| compound | case | theory | remark | C_Q(¹⁷O) [MHz] |
|---|---|---|---|---|
| amorphous oxide with a metal composition of In:Ga:Zn = 2:3:1 | O atom (bonded to 2 Ga and 2 Zn; 3.95 Å from the defect) at an O vacancy holding two H (charge +2; as one H on metal and a hydroxyl; the missing O was bonded to 2 In and 2 Ga; nearest metals Ga at 1.9 Å, Ga at 2.4 Å, In at 2.5 Å, In at 3.0 Å and In at 3.4 Å) | LAK on r2SCAN geometries | such values missed their lab check; a learned potential made the glass | 3.68 |